Calculated properties

| Compound | Theory | Remark | Result |
|---|---|---|---|
| amorphous La84Zr16 oxynitride with 49% N | r2SCAN with HSE06's shift | a learned potential made the glass | calculated Tauc gap energy ET 2.60 eV; n at 633 nm 2.482 |
| amorphous Al43Na29Si28 oxide | r2SCAN with HSE06's shift | a learned potential made the glass | calculated Tauc gap energy ET 5.70 eV; n at 633 nm 1.534 |
| amorphous 78SiO2-15.2Al2O3-6.7P2O5 (mol%) | r2SCAN with HSE06's shift | a learned potential made the glass | calculated Tauc gap energy ET 7.03 eV; n at 633 nm 1.481 |
| amorphous 50BaO-50HfO2 (mol%) | r2SCAN with HSE06's shift | a learned potential made the glass | calculated Tauc gap energy ET 4.98 eV; n at 633 nm 1.917 |
| amorphous Y0.37Al0.35Si0.28O1.406N0.156 | r2SCAN with HSE06's shift | a learned potential made the glass | calculated Tauc gap energy ET 5.54 eV; n at 633 nm 1.794 |
| amorphous As26Ge22Se52 | r2SCAN with HSE06's shift | a learned potential made the glass; this method failed a lab check: Tauc gap, between like materials | calculated Tauc gap energy ET 1.29 eV |
| amorphous Sn10Se90 | r2SCAN with HSE06's shift | a learned potential made the glass; this method failed a lab check: Tauc gap, between like materials | calculated Tauc gap energy ET 1.32 eV |
| amorphous In19Ge10Te65S6 | r2SCAN with HSE06's shift | a learned potential made the glass; this method failed a lab check: Tauc gap, between like materials | calculated Tauc gap energy ET 0.693 eV |
| amorphous 71.8TiO2-23.7Ta2O5-4.5Lu2O3 (mol%) | r2SCAN with HSE06's shift | a learned potential made the glass | calculated Tauc gap energy ET 4.20 eV; n at 633 nm 2.255 |
| amorphous 52.7In2O3-29SnO2-10.7WO3-7.6MgO (mol%) | r2SCAN with HSE06's shift | a learned potential made the glass | calculated Tauc gap energy ET 2.65 eV; n at 633 nm 2.088 |
| amorphous Sb44S56 | r2SCAN with HSE06's shift | a learned potential made the glass; this method failed a lab check: Tauc gap, between like materials | calculated Tauc gap energy ET 1.56 eV |
| amorphous La59Hf29Al12 oxide | r2SCAN with HSE06's shift | a learned potential made the glass | calculated Tauc gap energy ET 5.39 eV; n at 633 nm 2.035 |
| amorphous 38ZrO2-35GeO2-27HfO2 (mol%) | r2SCAN with HSE06's shift | a learned potential made the glass | calculated Tauc gap energy ET 5.17 eV; n at 633 nm 2.021 |
| amorphous Si0.87Ca0.13O0.478N0.928 | r2SCAN with HSE06's shift | a learned potential made the glass | calculated Tauc gap energy ET 4.90 eV; n at 633 nm 1.854 |
| amorphous Hf39Zr36La25 oxynitride with 6% N | r2SCAN with HSE06's shift | a learned potential made the glass | calculated Tauc gap energy ET 4.27 eV; n at 633 nm 2.138 |
| amorphous Ge22Te55Se23 | r2SCAN with HSE06's shift | a learned potential made the glass; this method failed a lab check: Tauc gap, between like materials | calculated Tauc gap energy ET 0.853 eV |
| amorphous Ge50Si8Se42 | r2SCAN with HSE06's shift | a learned potential made the glass; this method failed a lab check: Tauc gap, between like materials | calculated Tauc gap energy ET 0.675 eV |
| amorphous 55SiO2-45GeO2 (mol%) | r2SCAN with HSE06's shift | a learned potential made the glass | calculated Tauc gap energy ET 5.91 eV; n at 633 nm 1.528 |
| amorphous Si65Na35 oxide | r2SCAN with HSE06's shift | a learned potential made the glass | calculated Tauc gap energy ET 5.82 eV; n at 633 nm 1.490 |
| amorphous Hf0.64Al0.36O0.781N0.693 | r2SCAN with HSE06's shift | a learned potential made the glass | calculated Tauc gap energy ET 3.50 eV; n at 633 nm 2.284 |
| amorphous 83.7SiO2-16.3Li2O (mol%) | r2SCAN with HSE06's shift | a learned potential made the glass | calculated Tauc gap energy ET 7.07 eV; n at 633 nm 1.493 |
| amorphous Si81Ti19 oxide | r2SCAN with HSE06's shift | a learned potential made the glass | calculated Tauc gap energy ET 4.87 eV; n at 633 nm 1.589 |
| amorphous 36.1Bi2O3-51.7WO3-12.2TiO2 (mol%) | r2SCAN with HSE06's shift | a learned potential made the glass | calculated Tauc gap energy ET 3.57 eV; n at 633 nm 2.186 |
| amorphous Sb20Ge17Se57Te6 | r2SCAN with HSE06's shift | a learned potential made the glass; this method failed a lab check: Tauc gap, between like materials | calculated Tauc gap energy ET 1.43 eV |